First-principles data

formula; system; method; remark; nearest-neighbor Fe–N distance [Å]; d_Fe–B (2 nearest B) [Å]; Fe–N distance (2nd to 3rd nearest N atoms) [Å]; d(Fe–B) for the 3rd nearest B atom [Å]; distance between Fe and its 4th closest N neighbour [Å]; distance between Fe and its 4th closest B neighbour [Å]
zinc blende BN; iron in an interstitial position (Fe_i), net charge: -1, unpaired electrons: 1; PBEsol; from a small supercell, whose images affect the defect strongly; 1.71; 1.83; 1.83; 1.85; 1.92; 2.05